DFT results

Within rev-vdW-DF2, P diffusion from a deeper to a shallower site at Al/Sc-terminated Al<sub>3</sub>Sc(111) (1.1 P/nm², subsurface (≤ 2.15 Å deep) → surface, most stable site of each) (remark: not checked against measurements; a host atom moved far off its site; metastable, as a structure with a displaced host atom lies over 1 eV lower; only for the fall into a nearer minimum, so the whole way out may be far slower; the saddle leads to a state with a displaced host atom) is found to have an attempt frequency at 300 °C of 5.6e+12 s⁻¹.

Within HSE06, iron incorporated on the silicon sublattice in beta-N<sub>4</sub>Si<sub>3</sub> (charge -1, spin 5/2, about Cs symmetry, nucleus: Si with 4 N at 1.68 to 1.75 Å, 3.05 Å from the atom with the most spin, mean of 2 alike) (remark: the isotropic part lacks core polarization) is found to have an isotropic part of the ²⁹Si hyperfine tensor of -3.07 MHz and a ²⁹Si dipolar hyperfine coupling T (A∥ = a<sub>iso</sub> + 2T) of -0.58 MHz.